DFT results

## In8Te2Se3S3 [Cm], sheet, 2 layers
rVV10 results
m_e*: 0.16 m_0

## rhombohedral SiSbSe3 [R-3], ultrathin sheet, 1-layer
r2SCAN+D3(BJ)-ATM+SOC results
m_e*: 0.19 m_0

## orthorhombic Ag2GeS2Se [Cmc2_1]
N12 results
m_e*: 0.13 m_0

## In2GaAlSe6 [C2/c]
HSEsol results
m_e*: 0.16 m_0

## SnPb5SeTeS4 [Pm]
r2SCAN results
remark: doubtful
m_e*: 0.39 m_0

## tetragonal Mg2CdZn2S5 [I-4m2]
r2SCAN+D3(BJ)-ATM results
m_e*: 0.23 m_0

## Hf3Pt2Se10 [C2/m], sheet, 2 layers
vdW-DF-C09 results
m_e*: 0.68 m_0

## monoclinic HfZr3Se12 [Cm]
r2SCAN+D3(BJ) results
m_e*: 0.42 m_0

## CaMg5As4 [P-3m1]
PBEsol results
m_e*: 0.35 m_0

## orthorhombic Zn3TeS2 [Cmc2_1]
LDA results
m_e*: 0.13 m_0

## CdI2 [P-3m1], sheet, 3 layers
rVV10 results
m_e*: 0.44 m_0

## monoclinic Ge2SnF8 [C2/m], ultrathin sheet, 2-layer
r2SCAN+rVV10 results
m_e*: 1.00 m_0